Simulation summary

Crystal & System & Theory & V(4s) character of the hole left by vertical ionisation [%] & V(3d) character of the hole left by vertical ionisation [%] & Share of the vertical-ionization hole orbital not accounted for by the isolated atoms' occupied shells [%] & Root-mean-square orbital radius r$_{rms}$ of the electron removed by vertical ionization [Å] \\
\hline
gaseous V(OiPr) & name: isopropoxovanadium & ωB97M-V//ωB97X-D3(BJ) & 66 & 24 & 7 & 1.8 \\